Compound & Case & Theory & Remark & Pseudocubic short-axis length [Å] & Intermediate pseudocubic lattice constant [Å] & Longest pseudocubic lattice parameter [Å] \\
\hline
tetragonal (P42/nmc) Hf0.5Zr0.5O2 with Sr on 6.25% of the cation sites and compensating vacancies on 3.12% of the O sites & clamped to the polar phase's (001) plane at 0% biaxial strain, in its own lowest orientation, one quasi-random Hf15Zr15Sr2O62 cell & DFT (r2SCAN) & not checked against measurements; the tetragonal cell is distorted, and is tetragonal only on average & 5.058 & 5.118 & 5.290 \\
P42/nmc tetragonal ZrO$_{2}$, Y on 6.25% of cation sites, compensating O vacancies on 1.56% of O sites & polar-phase (001) in-plane lattice, ε$_{∥}$ = 0%, this phase in its lowest-energy epitaxial orientation, single quasirandom Zr$_{30}$Y$_{2}$O$_{63}$ supercell & r2SCAN+rVV10 & not checked against measurements & 5.076 & 5.093 & 5.281 \\
Hf$_{0.5}$Zr$_{0.5}$O$_{2}$:Sr (3.12 cat%) in the monoclinic P21/c phase with compensating V_O on 1.56% of sites & zero stress, one Zr$_{16}$Hf$_{15}$SrO$_{63}$ special quasirandom structure (SQS) & r2SCAN+rVV10 & not checked against measurements & 5.121 & 5.220 & 5.290 \\
ZrO$_{2}$:Bi (18.8 cat%) in the monoclinic P21/c phase with compensating V_O on 4.69% of sites & zero stress, one Zr$_{26}$Bi$_{6}$O$_{61}$ special quasirandom structure (SQS) & DFT (PBEsol) & not checked against measurements & 5.215 & 5.278 & 5.362 \\
Hf$_{0.5}$Zr$_{0.5}$O$_{2}$:In (12.5 cat%) in the monoclinic P21/c phase with compensating V_O on 3.12% of sites & zero stress, one Hf$_{14}$Zr$_{14}$In$_{4}$O$_{62}$ special quasirandom structure (SQS) & DFT (r2SCAN) & not checked against measurements & 5.165 & 5.191 & 5.329 \\
Ge-doped tetragonal ZrO$_{2}$ (P42/nmc) with 6.25% of the cation sites substituted & polar-phase (111) in-plane lattice, ε$_{∥}$ = +3%, this phase in its lowest-energy epitaxial orientation, single quasirandom Zr$_{30}$Ge$_{2}$O$_{64}$ supercell & DFT (r2SCAN) & not checked against measurements; the tetragonal cell is distorted, and is tetragonal only on average & 5.117 & 5.158 & 5.290 \\
tetragonal (P42/nmc) ZrO2 with Gd on 18.8% of the cation sites and compensating vacancies on 4.69% of the O sites & stress-free, one quasi-random Zr26Gd6O61 cell & hybrid DFT (HSE06) & not checked against measurements; the tetragonal cell is distorted, and is tetragonal only on average; nearer to cubic than to tetragonal & 5.158 & 5.165 & 5.167 \\
Y,Ti-codoped m-ZrO$_{2}$ (P21/c), 6.25% Y and 3.12% Ti per cation site, compensating V_O on 1.56% of O sites & zero stress, one Zr$_{29}$Y$_{2}$TiO$_{63}$ special quasirandom structure (SQS) & DFT (PBEsol) & not checked against measurements & 5.153 & 5.211 & 5.301 \\